{"compound": "Ir₂FeNaO₈", "space_group": "C2/c", "method": "r²SCAN+U", "crystal density [g/cc]": 7.32, "ΔE vs. competing phases [meV atom⁻¹]": 36}
{"compound": "Hg₄SO₄", "space_group": "Fddd", "system": "nonmagnetic calculation", "method": "r2SCAN", "crystal density [g/cc]": 8.32, "cohesive energy of the solid [eV atom⁻¹]": 2.48, "Fermi-level density of states [per eV per atom]": 0.13}
{"compound": "V₁₅Li₉O₃₂", "space_group": "P1̄", "method": "r²SCAN+U", "crystal density [g/cc]": 3.94, "ΔE vs. competing phases [meV atom⁻¹]": 30}
{"compound": "UPdAs", "space_group": "P63/mmc", "method": "r2SCAN", "crystal density [g/cc]": 10.95, "cohesive energy of the solid [eV atom⁻¹]": 5.04, "Fermi-level density of states [per eV per atom]": 0.217}
{"compound": "CsPbGdS4", "space_group": "P21", "method": "r²SCAN+rVV10", "crystal density [g/cc]": 4.96, "ΔE vs. competing phases [meV atom⁻¹]": 174, "cohesive energy of the solid [eV atom⁻¹]": 4.18}
{"compound": "AgRbPo", "space_group": "Pnma", "method": "r²SCAN+rVV10", "crystal density [g/cc]": 6.94, "cohesive energy of the solid [eV atom⁻¹]": 2.73}
{"compound": "TiNbS2", "space_group": "P21/m", "method": "r2SCAN", "crystal density [g/cc]": 5.40, "ΔE vs. competing phases [meV atom⁻¹]": 41, "cohesive energy of the solid [eV atom⁻¹]": 5.62, "Fermi-level density of states [per eV per atom]": 0.41}
{"compound": "V₂Be₂Li₃F₁₃", "space_group": "P312", "method": "r2SCAN", "crystal density [g/cc]": 2.69, "ΔE vs. competing phases [meV atom⁻¹]": 66, "cohesive energy of the solid [eV atom⁻¹]": 4.92}
{"compound": "MgCd2Pb", "space_group": "P4/mmm", "method": "r2SCAN", "crystal density [g/cc]": 7.95, "ΔE vs. competing phases [meV atom⁻¹]": 63, "cohesive energy of the solid [eV atom⁻¹]": 1.67, "Fermi-level density of states [per eV per atom]": 0.40}
{"compound": "RuTe₂ (ruthenium ditelluride)", "space_group": "Pa3̄", "method": "r²SCAN+rVV10", "crystal density [g/cc]": 8.96, "ΔE vs. competing phases [meV atom⁻¹]": -411, "cohesive energy of the solid [eV atom⁻¹]": 4.31, "experimental value": "density = 9.066 g/cm³ (pyrite)"}
{"compound": "Cu₃O₄", "space_group": "I4₁/amd", "method": "r2SCAN", "crystal density [g/cc]": 6.16, "ΔE vs. competing phases [meV atom⁻¹]": 53, "cohesive energy of the solid [eV atom⁻¹]": 3.91, "Fermi-level density of states [per eV per atom]": 0.13}
{"compound": "CrSeI", "space_group": "P6₃mc", "method": "r²SCAN+rVV10", "crystal density [g/cc]": 5.51, "ΔE vs. competing phases [meV atom⁻¹]": 47, "cohesive energy of the solid [eV atom⁻¹]": 3.34}
{"compound": "SmNi3Sn2", "space_group": "P6/mmm", "method": "PBE", "crystal density [g/cc]": 8.62, "ΔE vs. competing phases [meV atom⁻¹]": 113, "Fermi-level density of states [per eV per atom]": 0.75}
{"compound": "SnPdZr", "space_group": "F4̄3m", "method": "r2SCAN", "crystal density [g/cc]": 8.18, "ΔE vs. competing phases [meV atom⁻¹]": -165, "cohesive energy of the solid [eV atom⁻¹]": 5.21, "experimental value": "density = 8.32 g/cm³ (AgAsMg type, powder, X-ray density)"}
{"compound": "OsRuBaO₆", "space_group": "P2/m", "method": "r2SCAN", "crystal density [g/cc]": 6.40, "cohesive energy of the solid [eV atom⁻¹]": 5.34}
{"compound": "Ag₂PSe₃ (silver hexaselenohypodiphosphate)", "space_group": "P1̄", "method": "r²SCAN+D4", "crystal density [g/cc]": 5.75, "ΔE vs. competing phases [meV atom⁻¹]": 37}
{"compound": "CeNiCl6", "space_group": "R-3", "method": "r²SCAN+U", "crystal density [g/cc]": 3.38, "ΔE vs. competing phases [meV atom⁻¹]": 60}
{"compound": "Ba₅O₁₀H₂", "space_group": "P1", "method": "r2SCAN", "crystal density [g/cc]": 5.30, "cohesive energy of the solid [eV atom⁻¹]": 4.57}
{"compound": "Rb2CO2(C2O4)", "space_group": "P2/m", "method": "r2SCAN", "crystal density [g/cc]": 2.78, "cohesive energy of the solid [eV atom⁻¹]": 5.32}
{"compound": "tetragonal lutetium pyrogermanate", "method": "r2SCAN", "crystal density [g/cc]": 7.29, "ΔE vs. competing phases [meV atom⁻¹]": 18, "cohesive energy of the solid [eV atom⁻¹]": 6.12}
{"compound": "MnNaGe₂O₆", "space_group": "C2/c", "method": "r²SCAN+U", "crystal density [g/cc]": 4.56}
{"compound": "Cl₂·H₂O", "space_group": "P2₁", "method": "r²SCAN+D4", "crystal density [g/cc]": 1.72}
{"compound": "FeMn₃Zr₂", "space_group": "C2", "method": "r2SCAN", "crystal density [g/cc]": 7.02, "ΔE vs. competing phases [meV atom⁻¹]": 74, "cohesive energy of the solid [eV atom⁻¹]": 4.39, "Fermi-level density of states [per eV per atom]": 0.98}
{"compound": "Cu₃S₂", "space_group": "P4̄m2", "method": "r2SCAN", "crystal density [g/cc]": 5.44, "ΔE vs. competing phases [meV atom⁻¹]": 33, "cohesive energy of the solid [eV atom⁻¹]": 3.75, "Fermi-level density of states [per eV per atom]": 0.56}